[DFT-PBEsol] orthorhombic K₂TaVO₆ in Amm2, No. 38, ε_biax = -2.25% in the (001) plane, all other strains zero: mean distance to the nearest neighbour = 1.979 Å, shortest distance from K to its first shell of neighbours = 2.664 Å, longest distance from K to its first shell of neighbours = 2.804 Å
[PET-OMat-S (machine-learned potential)] rhombohedral Sc₄C₃ in R3̄m, No. 166: shear modulus (Hill average) = 40.42 GPa, Young's modulus (Hill average) = 108.8 GPa, elastic constant C11 = 168.9 GPa, elastic constant C12 = 102.7 GPa, elastic constant C13 = 85.40 GPa, elastic constant C33 = 174.4 GPa
[DFT-PBE] hexagonal Co₅Pd₃ in P6̄m2, No. 187, under uniaxial strain of +1% in the [0001] direction: volume = 12.8 Å³/atom
[DFT-PBE] PbB2GeO6 in R-3, -3% biaxial strain in the (0001) plane: volume = 11.3 Å³/atom
[SCAN] cubic ordered Ge₀.₅Si₀.₅O₂ in F4̄3m, No. 216: mean electron effective mass = 0.48 m_e
[MACE-MPA-0+D3(BJ) (machine-learned potential)] GeSi3O8 in C2: formation energy = -2.69 eV/atom
[hybrid DFT (HSE06)] rhombohedral titanium(IV) oxide (TiO₂) in R3̄m, No. 166: computed band gap = 4.90 eV; vs experiment: TiO2 (anatase, I41/amd): band gap 3.2 eV (bulk value)
[DFT-PBEsol] tetragonal ordered Sn₀.₅Ge₀.₅C₃ in P4̄2m, No. 111: elastic constant C13 = 123.2 GPa, elastic constant C33 = 526.4 GPa, elastic constant C44 = 194.3 GPa, Poisson's ratio (Hill average) = 0.192, Vickers hardness (empirical estimate) = 26.61 GPa, longitudinal speed of sound in a polycrystal = 8.975 km/s
[DFT-PBE] hexagonal VSiC₂ in P6₃mc, No. 186: density of states within about 0.2 eV of the Fermi level = 0.531 states/eV per atom
[PBE0@PBE] orthorhombic ordered Hf₀.₂₅Zr₀.₇₅O₂ in Amm2, No. 38, +5.4% [001]/[010] shear strain: computed smallest direct gap = 7.013 eV
[r2SCAN+rVV10] tetragonal Sr₂HfRuO₆ in I4/m, No. 87: density of states within about 0.2 eV of the Fermi level = 0.285 states/eV per atom, spin polarisation near the Fermi level = -100 %, largest spin moment on one atom = 1.479 μB
[LDA (VWN)] hexagonal Rh₆AgNi in P6̄m2, No. 187: net magnetic moment = 0.35 μB/atom
[DFT-PBE] Ga3AlAs4 in R3m: computed band gap = 0.69 eV; vs experiment: Ga0.75Al0.25As (alloy, F-43m): band gap 1.81 eV (film, 300 K, direct, reflectivity)
[DFT (r2SCAN)] monoclinic YLuTaNbO₈ in P2, No. 3 (remark: doubtful): mean electron effective mass = 3.88 m_e
[PBE+U] GdY3V4O16 in C222: lattice constant a = 6.373 Å, lattice constant b = 10.22 Å, lattice constant c = 10.23 Å
[DFT (r2SCAN)] δ-niobium(III) nitride (remark: doubtful): mean Fermi velocity = 8.498 10⁵ m/s
[PBE+D3(BJ)] InGa3Te2Se2 in P3m1, +1% uniaxial strain along [0001]: lowest optical phonon at the zone centre (negative if imaginary) = 18.60 cm⁻¹
[DFT (r2SCAN)] orthorhombic BaPbZr₂O₆ in Pmm2, No. 25: formation energy = -3.19 eV/atom
[PBE+D3] bcc elemental antimony: computed band gap = 0.00 eV; vs experiment: Sb (amorphous): band gap 0.1 eV
[DFT-PBEsol] orthorhombic ZrTi₂VSi₄ in Pmmm, No. 47, +3% [100]/[010] shear strain: mean distance to the nearest neighbour = 2.570 Å, shortest distance from Ti to its first shell of neighbours = 2.525 Å, longest distance from Ti to its first shell of neighbours = 2.942 Å
[DFT-PBE] hexagonal InGaSe₃ in P6₃/mmc, No. 194, lattice parameters set to InGaS₃ values: computed band gap = 0.00 eV
[SCAN] monoclinic TiPt₇Si₈ in Pm, No. 6: computed band gap = 0.00 eV
[GW (G0W0 from PBE)] tetragonal ordered Hf₀.₅Ti₀.₅O₂ in P4̄2₁m, No. 113, under uniaxial strain of +1% in the [100] direction: computed smallest direct gap = 3.994 eV
[DFT-PBE] SnSiO4 in C2221: formation energy = -2.05 eV/atom
[Stillinger-Weber (force field)] monoclinic ordered Cd₀.₂₅Zn₀.₇₅S₀.₇₅Se₀.₂₅ in Pm, No. 6: bulk modulus = 77 GPa
[PET-OMAD-S (machine-learned potential)] rhombohedral ordered Sc₀.₈Al₀.₂N in R3̄m, No. 166: elastic constant C44 = 144.8 GPa, Poisson's ratio (Hill average) = 0.203, longitudinal speed of sound in a polycrystal = 9.760 km/s, transverse speed of sound in a polycrystal = 5.958 km/s, elastic Debye temperature = 892.9 K
[PET-OMat-S (machine-learned potential)] ZrGeSi4N8 in I-4: bulk modulus = 205 GPa
[GFN1-xTB (tight binding)] WMoS3Se in P3m1, -4.5% biaxial strain in the (0001) plane (remark: doubtful: it relaxed to a cell whose proportions differ from the given one's by over 8%): volume = 16.4 Å³/atom
[PBE0@PBE] monoclinic GaAl₅N₃P₃ in Cm, No. 8, (001)-plane biaxial strain: +0.5%: computed smallest direct gap = 1.747 eV
[HSE03] hexagonal Y₃TiO₆ in P6̄2m, No. 189, ε_biax = +2% in the (0001) plane, all other strains zero: net magnetic moment = 0.09 μB/atom
[HSE06@PBE] Ba4Hf3ZrO10S2 in P4mm, +2% biaxial strain in the (001) plane: computed smallest direct gap = 3.476 eV
[HSEsol] ScInAlN3 in Cm, Cm order with 29% unlike pairs: computed band gap = 2.83 eV